{"compound": "cyclo[CH₂CH₂CH₂CH₂CH₂CH₂CHCH]* on Pt(111)", "method": "rev-vdW-DF2", "shortest bond from adsorbate C to surface Pt [Å]": 2.12, "longest C-C bond length within the adsorbate [Å]": 1.55}